formula, symmetry, system, functional, remark, result
gaseous Ti(OMe)4(SMe2), -, -, PBE0-D3(BJ), -, "dipole moment μ 0.97 D; HOMO level -6.66 eV; calculated frontier orbital energy gap 6.00 eV; zero point energy 640.5 kJ mol⁻¹; standard absolute molar entropy, 298 K 635 J/(mol K); wavenumber of the strongest IR-active mode in the harmonic approximation 1147 1/cm"
the reaction TiCl4* + SiCl3* → TiCl3* + SiCl4* on Si-terminated TiSi(210) (axes b < c < a), -, -, rev-vdW-DF2, -, "d_TS(Ti-Cl), breaking bond 2.81 Å; r(Cl···Si) of the newly forming bond in the transition structure 2.18 Å; rigid-slab imaginary frequency at the first-order saddle point, given as a positive number 99 1/cm; net Bader charge on the adsorbate in the activated complex -0.77 e; zero-point energy contribution to the forward activation barrier 0.01 eV"
"aniline adsorbed on Si(111), with one CH3 on each top Si atom", -, "intact molecule, surface coverage 0.87 nm^-2", r2SCAN+rVV10, -, "E_def,surf 0.01 eV; adsorbate deformation energy 0.00 eV; E_int between the deformed adsorbate and surface -0.45 eV; nonlocal dispersion contribution to the adsorption energy -0.28 eV"
TiN, Fm-3m, "free-standing 4.02 nm thick (100) film, 19 atomic layers, 300 K, current along [001]", r2SCAN, not checked against measurements, G_ball/W 57.4 G₀/nm; ballistic conductance per unit cross-sectional area 1.11 ×10¹⁵ S/m²; Sharvin conductance per unit area relative to the bulk value 0.982; σ/σ_bulk in the constant relaxation time approximation with τ = τ_bulk 0.920
O interstitial in amorphous In-Ga-Zn-O (In:Ga:Zn = 1:2:1), -, "at a site where it rests at charge 0 as a peroxide ion, with O bonded to Ga at 1.91 Å, Zn at 1.94 Å, and O bonded to Ga at 1.87 Å, Fermi level at the conduction band minimum, against ½O2", HSE06, "a learned potential made the glass; not checked against measurements, and a related check on crystals missed; a single hole may be bound too weakly; one site in one model", E_f (q = -1) 0.08 eV
wurtzite GaN, P63mc, "vacancy of N next to interstitial H, charge 0, Cs symmetry, local vibrational mode: the highest of 3, an asymmetric Ga-H-Ga stretch", RPBE at r2SCAN's lattice, "rough, as the stretch pulls hard on its neighbours", ω_harm 1790 1/cm
ZnInGaO₄ (IGZO), No. 160, "S_O center, neutral defect at the Ga1Zn3-coordinated O site, ordered configuration", PBEsol, its small supercell probably lowers the symmetry, separation between the sulfur atom and each of its 3 nearest zinc atoms 2.22 Å; force constant k of the S–Zn stretch (3 nearest Zn atoms) 7.1 eV/Å²; d(S–Ga) to the closest Ga atom 2.28 Å; bond-stretching force constant k between S and its nearest Ga neighbor 6.9 eV/Å²
gaseous GeH(NMe2), -, name: (dimethylamido)hydridogermanium, binary-encounter-Bethe (BEB) theory on Hartree-Fock orbitals with an ωB97M-V threshold, not checked against measurements, maximum total electron-impact ionization cross section 11.8 Å²; electron energy at the ionization cross section maximum 68 eV
gas-phase dissociative electron attachment e⁻ + Ni(CO)3(thf) → Ni(CO)2(thf)⁻ (as loosely held pieces) + CO, -, thf: tetrahydrofuran, ωB97M-V//ωB97X-D3(BJ), not checked against measurements; the double hybrid and the other functionals disagree, thermochemical threshold at 0 K 0.88 eV
gaseous BH2(vinyl)⁻, -, "doublet, anion of: vinylborane", ωB97X-D3(BJ), -, q_Hirshfeld(B) -0.18 e; charge from Hirshfeld population analysis on each terminal H bound to the central B -0.13 e; net Hirshfeld charge of the vinyl fragment -0.54 e; Hirshfeld spin density on B 0.43; unpaired spin population on each terminal H of the central B from Hirshfeld analysis 0.03; Hirshfeld spin density on the vinyl ligand 0.50
wurtzite-structure Ga₀.₇₅Sc₀.₂₅N with 16.7% of its cation sites occupied by La, -, "zero stress, single Ga₂₈Sc₁₂La₈N₄₈ SQS, homogeneous polarization switching via the nonpolar h-BN-like phase", LDA, not checked against measurements, "ferroelectric switching energy barrier 194.7 meV per formula unit; energy of the polarization-reversed state with respect to the starting state, for a fixed dopant arrangement -8.8 meV per formula unit; switched charge density along c divided by two (P_s) 106.1 μC/cm²"
reaction Ti(CH3CH(CH3)O)4(g) + 2 Al(N(CH3)2)3(g) → TiAl2(s) + 4 CH3CHCH2(g) + 2 CH3NCH2(g) + 4 HCN(g) + 4 CO(g) + 13 H2(g), -, -, optB88-vdW//rev-vdW-DF2, "this method missed its lab check, putting depositions too far uphill", reaction energy without zero-point or thermal corrections 25.84 eV; reaction free energy at 200 °C with each gas at 1 bar 5.74 eV; reaction free energy at 300 °C with each gas at 1 bar 2.32 eV; reaction free energy at 400 °C with each gas at 1 bar -1.12 eV